Compound  Symmetry  Case  Method  Remark  Result
MgZrCo2Ni2  Imm2, #44  (1+1) SL  rVV10  -  θ_D from elastic constants 441.9 K
ScCoBC  Pmm2, #25  (1+1) SL  rVV10  -  calculated energy band gap 0.00 eV
SnZnS2  -  2D form, parallel-stacked bilayer with S in the hollow position  HISS  -  calculated energy band gap 0.00 eV
ErHCl  -  2D form  MS1  -  net spin moment 0.92 Bohr magnetons per atom
NaAgCu2Zr2S6  Amm2, #38  (1+1) SL  r²SCAN  doubtful  m_h* (harmonic average over directions) 0.628 m_0
ordered CuCNSe0.5S0.5  P3m1, #156  (2+2) SL  r²SCAN  -  enthalpy of formation 0.15 eV per atom
ordered Zr0.5Ti0.5O2  Pmmm, #47  (1+1) SL  r²SCAN  -  average volume per atom 11.7 Å³ per atom
Sr2Zn2In4SnPb  P4mm  1 + 1 superlattice  PET-OMat-S (machine-learned potential)  -  average volume per atom 28.1 Å³ per atom
Mg2Zn2SSe3  P-421m  2 + 2 superlattice  HSE  -  calculated energy band gap 3.06 eV
NiAgIn4  P4/nbm  1 + 1 superlattice  PBEsol+DMFT  -  maximum long-time d-shell magnetic moment in the paramagnetic phase 0.041 Bohr magnetons; largest instantaneous d-shell moment m_inst 0.943 Bohr magnetons; quasiparticle mass enhancement 1/Z 1.092
YGaSi2  P4/mmm, #123  -  HSE  -  single-crystal elastic constant C33 122.3 GPa; single-crystal elastic constant C44 49.59 GPa; Γ-point frequency of the computational cell's topmost phonon branch 290.1 cm-1; VRH Poisson's ratio 0.287; longitudinal wave speed c_L in a polycrystal 5.344 km s⁻¹; polycrystalline transverse sound velocity 2.919 km s⁻¹
FeNiCo6Al4  Pmmm, #47  (1+1) SL  r²SCAN  -  net spin moment 0.68 Bohr magnetons per atom